K<sub>2</sub>MgC<sub>2</sub>O<sub>6</sub> (space group R-3m), B atom occupying a C lattice site (B<sub>C</sub>), 1 in 8 | evGW0@r²SCAN | calculated maximum gap around the Fermi energy: 4.906 eV
Au<sub>3</sub>VSe<sub>4</sub> (space group P-43m) | r²SCAN | lattice constant a: 6.013 angstrom
HfZr2TiN4 (space group C2/m), (010) surface, 6.3 Å film | r²SCAN | density of states within about 0.2 eV of the Fermi energy: 0.471 states/eV per atom
Be<sub>3</sub>ZnO<sub>4</sub> (space group I-42m), (100) face, 10.0 Å film | MS0 | electron affinity χ: 6.0 eV